Simulation summary

Al₂O₃ on arsenic-terminated (001) In₀.₅Ga₀.₅As, O atom (bonded to 1 H at 0.96 Å and 2 Al at 1.76 to 1.98 Å; bonded to the added H; 1.3 Å into the amorphous Al2O3 from the interface) at interstitial H (charge +1; 0.3 Å into the amorphous Al2O3 from the interface) in a stack
functional: HSE06 ΔSCF
remark: atoms' shifts narrowly missed their lab check; one small model of the interface; the alloy is an ordered stand-in; includes a wider rearrangement of the stack
core-level O 1s binding-energy shift (relative to the same atom without the defect): 1.85 eV

Au impurity in the Σ5 (001) twist GB of bcc Mo, solute concentration at the boundary of 1 atom/0.99 nm²
functional: r²SCAN
remark: not checked against measurements
free-surface segregation energy from a substitutional site in bulk Mo (negative if bound) (solute at its most stable site on either fracture surface): -2.54 eV

gallium zinc oxide (amorphous, 1 Ga per 5 Zn), Zn atom (bonded to 4 O at 1.89 to 2.20 Å), defect-free, melt-quenched sample 3
functional: HSE06 on r2SCAN geometries
remark: such values missed their lab check; a learned potential made the glass; the sign means little, as η is near 1
quadrupole coupling C_Q of ⁶⁷Zn: 28.7 MHz

two-step (AB) thermal ALD of Pt on single-crystal Pt(111), A = Pt(CH₃)₂(CO)₂, B = CH₃CH(CH₃)OH, doses: 10 Pa for 2 s then 100 Pa for 10 s, with 5 s purges
functional: a mean-field microkinetic model on rev-vdW-DF2 (worse than guessing on published processes)
remark: this model missed its lab check; the model has no sink for the precursor's carbon, so any that stays limits growth; by-products leave only because the model's crowding weakens their binding; unlimited, CVD-like growth from an endless supply of gas, with solid C favoured
net Pt growth per cycle (200 °C): 36 atoms/nm²
net Pt growth per cycle (300 °C): 2700 atoms/nm²
net Pt growth per cycle (400 °C): 45000 atoms/nm²

GaAlAs2 (P-4m2) with Zn on 6.25% of the Ga sites (6.8×10²⁰ cm⁻³), ordered alloy, periodic array of neutral dopants, at the undoped r2SCAN lattice, no spin-orbit coupling
functional: HSE06 on r2SCAN geometries
remark: this method missed its lab check
calculated change in the band gap on doping (between the host-like band edges): -0.028 eV

diffusion of the interstitial N along the coincidence interface of tetragonal WSi2(110) with N-terminated TiN(111), domain-matched at 4:9 surface unit cells, 0.2° twist, TiN carrying strains of 1.2% and 0.4%
functional: GGA-PBEsol
remark: the same calculation in r2SCAN missed its lab check; an idealized interface; some host atoms leave their sites in the lowest form
segregation energy from the same defect in bulk WSi2 (negative if bound): -3.33 eV

amorphous Hf2Si2O5N2, reaction Si-O + HCl → Si-Cl + H-O of one molecule with one Si-O bond, at one 1.6 Å bond picked for a low transition state and for a low product, with the attacked Si bonded to 3 O and 1 N, and the leaving O to 1 Si and 1 Hf at an angle of 137° to the bond
functional: transition-state theory on r2SCAN+rVV10
remark: not checked against measurements; a learned potential made the glass; the search is unsure in glasses with a metal; the attacked bond doesn't fully break; a higher saddle may lie on the way; no tunnelling or back reaction
log10 of the rate per bond in s⁻¹ (in equilibrium with the gas at 1 bar, 400 °C): 0.8
log10 of the rate per bond in s⁻¹ (in equilibrium with the gas at 1 bar, 900 °C): 2.7

glassy MgSiO₃, reaction Mg-O + H2 → Mg-H + H-O of one molecule with one Mg-O bond, averaged over 3 representative bonds
functional: r2SCAN on r2SCAN+rVV10 geometries
remark: barely checked against measurements; a learned potential made the glass; probably about 0.2 eV too low, to judge by coupled cluster on molecules; the search is unsure in glasses with a metal; many such bonds gave no path; at some sites the attacked bond doesn't fully break; at some sites a higher saddle may lie on the way
transition-state energy (relative to the free gas and the empty glass): 2.39 eV

substitutional chlorine impurity (Cl_O) in amorphous In-Ga-Zn-O of composition In:Ga:Zn = 1:3:2, in place of an O atom that had two Ga neighbors at 1.82 and 1.88 Å and one Zn neighbor at 1.94 Å
functional: r²SCAN
remark: a learned potential made the glass; not checked against measurements; one site in one model
Fermi level, counted upwards from the conduction band minimum, at which the ion takes two electrons and parts into a neutral O vacancy and a distant ion (charge +1): 0.33 eV

surface decomposition of CH₃NC(CH₃)NCH₂* to CH₃NC(CH₃)NCH* + H* on the Al termination of NiAl(100)
functional: RPBE//rev-vdW-DF2
activation barrier from the adsorbed reactant: 1.33 eV
energy of the transition state relative to the gas-phase reactant: -1.68 eV

bare Cu(111), adsorbed product of the step SiH2* → SiH* + H* (earlier: SiH4 dissociates at its bond to H, then the fragment gives H to the face), coverage 1.14 per nm²
functional: r2SCAN on r2SCAN+rVV10 geometries
remark: the product may have lower forms
work function with the adsorbate: 4.79 eV

rhombohedral LaAlO₃, Co replacing Al (Co_Al)
functional: HSE
distance from the Co atom to its nearest neighbour, O (charge -1): 2.02 Å
displacement of the Co atom from the lattice site (charge -1): 0.00 Å
distance from the Co atom to its nearest neighbour, O (charge -2): 2.07 Å
displacement of the Co atom from the lattice site (charge -2): 0.00 Å

Ir(CH₂CHCH₂)(CO)₃* dissociation into Ir(CH₂CHCH₂)(CO)₂* and CO* on Ir(111) with 3.1 preadsorbed CH₂CHCH₂ per nm², surface cell area 1.61 nm²
functional: harmonic transition-state theory on RPBE//rev-vdW-DF2
remark: may be too fast, as any rise to the separated fragments isn't counted
log10 of the reaction probability per collision from the gas (300 °C, if the layer doesn't block it): -14.1

cubic GaAl₃P₄ (space group P4̄3m), C replacing Al (C_Al), ordered phase of the alloy, optimal growth conditions for incorporation, chemical potentials of 0 eV (C) and -1.49 eV (Al) relative to their elemental references
functional: r2SCAN with HSE06 band edges
remark: not checked against measurements
formation energy with Fermi level at valence band top (charge +1): 2.33 eV
formation energy with Fermi level at valence band top (charge 0): 3.95 eV
formation energy with Fermi level at valence band top (charge -1): 5.80 eV
formation energy with Fermi level in mid gap: 3.48 eV

NF₃ on aminated monoclinic HfO₂(001) bearing 3.8 nm⁻² bridging NH₂ and 3.8 nm⁻² bridging OH, coverage 0.95 per nm², reacted: split into NF2 (on N) and F (on Hf), 1 F-N bond opened
functional: HSE06-D3//r2SCAN+rVV10
remark: not checked against measurements; the surface is metastable, as it has a lower form; other products may be lower
reactive adsorption energy from the gas (negative if exothermic): -2.65 eV

N3≡Ga• dangling bond near the SiO₂/Al₀.₂₅Ga₀.₇₅N polar-face interfaces, 0.6 Å into the Al0.25Ga0.75N from interface 1, the metal face, (0001), of Al0.25Ga0.75N against SiO2, total charge 0, reaction: among the atoms of Ga• + H2S, a step that breaks Ga-O and S-H and forms Al-S, Ga-O and O-H
functional: RPBE + transition-state theory with a kT/h prefactor
remark: one path at one site in one model; a more direct path may be much lower; not checked against measurements
log10 of the zero-point-corrected forward rate per second (at 125 °C): 3.7
log10 of the zero-point-corrected forward rate per second (at 400 °C): 7.7
log10 of the zero-point-corrected reverse rate per second (at 125 °C): 0.4
log10 of the zero-point-corrected reverse rate per second (at 400 °C): 5.7